Computed values

compound  symmetry  functional  remark  energy of mixing from LaSc2BiO6 and LaTi2BiO6 in the Pmm2 structure [meV/atom]
LaScTiBiO6  Pm  DFT-PBEsol  doubtful: the cell and its end members may not have kept one structure  -8.146